Computed values

1. ordered AlP0.75As0.25 (space group R3m, no. 160), Se substitutional on As, 1 in 4: WC (remark: doubtful) net spin magnetisation per cell 0.328 μB, largest local spin magnetic moment μ_spin 0.006 μB
2. PbGe3TeSe3 (space group Cm, no. 8): DFT (PBE) shear sound speed (polycrystalline) 1.524 km s⁻¹, Debye characteristic temperature from elastic data 166.7 K
3. ordered Zr0.5Ti0.5SeS (space group Cmmm, no. 65): GFN1-xTB (tight binding) (remark: doubtful: it relaxed to a cell whose proportions differ from the given one's by over 8%) average volume per atom 21.7 Å³ per atom
4. Sn3SSeTe (space group P3m1, no. 156), (11-20)-oriented surface, 6.4 Å film: r2SCAN meta-GGA mean distance to the closest neighbouring atom 2.669 Å, distance between the top and bottom atomic planes of the slab 4.442 Å, minimum interatomic distance 2.415 Å
5. NaBaP6 (space group Cm, no. 8), Hf substitutional on Na, 1 in 4: DFT (PBE) a 9.285 Å, b-axis length 7.236 Å, unit-cell edge length c 6.143 Å, average distance from the dopant site to its 4 nearest neighbors 2.653 Å, atomic volume change ΔΩ/Ω_0 0.197 %
6. ordered Mg0.5Zn0.5O (space group P-4m2, no. 115), neutral vacant O site, 32-atom cell: DFT (PBEsol) average outward displacement of the defect's nearest neighbors -0.102 Å, displacement d_max of the most displaced host atom 0.244 Å
7. B20 NiSi (space group P213), (001) surface, 6.7 Å film: r2SCAN meta-GGA work function 4.68 eV; vs experiment: NiSi (Pnma): work function 4.84 eV (approximate value)
8. ordered Sn0.25Ge0.75 (space group P3m1, no. 156), neutral vacant Ge site (next to 4 Ge), 36-atom cell: DFT (PBEsol) average DOS within approximately ±0.4 eV of the Fermi level 0.196 states/eV per atom
9. AlGa2P2As (space group Cm, no. 8): PBE0@PBE calculated minimum direct band gap 3.004 eV
10. SnPb2CGe2 (space group I-4m2), (100) surface, 4.2 Å film: DFT (PBEsol) mean distance to the closest neighbouring atom 2.416 Å, distance between the top and bottom atomic planes of the slab 4.567 Å, minimum interatomic distance 2.150 Å
11. GaAl2As3 (space group I-4m2), (100) surface, 10.1 Å film: DFT (PBEsol) conduction band minimum below the vacuum level 4.54 eV
12. TiSiC2 (space group R3m, no. 160): PET-MAD-S 1.6+D3(BJ) (machine-learned potential) average volume per atom 11.5 Å³ per atom
13. Ni3Hf (space group P6_3/mmc, no. 194), (0001)-oriented surface, 6.4 Å film: DFT (PBE) calculated bandgap energy 0.00 eV
14. BiMnSe2I (space group C2/m, no. 12): DFT (PBE) (remark: doubtful: it includes the strain energy of another functional's geometry) E_form -0.41 eV per atom
15. HfTaC2 (space group R-3m): r2SCAN meta-GGA average DOS within approximately ±0.4 eV of the Fermi level 0.229 states/eV per atom
16. ordered FeSn0.5Si0.5 (space group P-6m2, no. 187): PET-OMat-S (machine-learned potential) average volume per atom 15.4 Å³ per atom